Simulation summary

Formula	Case	Method	Remark	Peak energy of the O K-edge absorption (5th of 5 peaks) [eV]
a-GaZnO (Ga:Zn = 1:5)	O atom (neighbours Ga at 1.88 Å (which has 4 O), Zn at 1.94 Å (4 O), Zn at 2.05 Å (4 O), Zn at 2.27 Å (4 O); 2.79 Å from the defect) at an O vacancy (charge +2; the missing O was bonded to 4 Zn; nearest metals Zn at 2.1 Å, Zn at 2.6 Å, Zn at 2.7 Å, Zn at 2.8 Å and Zn at 3.4 Å), broadening = 1 eV, energy calibrated to expt. ZnO peak	LAK with a full core hole on r2SCAN geometries	such values missed their lab check; a learned potential made the glass	545.8
amorphous In-Zn oxide (In:Zn = 2:1)	O atom (neighbours In at 2.07 Å (which has 5 O), In at 2.12 Å (5 O), In at 2.16 Å (5 O)), defect-free, quenched sample 7, 1 eV broadening, energy scale calibrated to ZnO's measured peak	r2SCAN with half a core hole	such values missed their lab check; a learned potential made the glass	545.5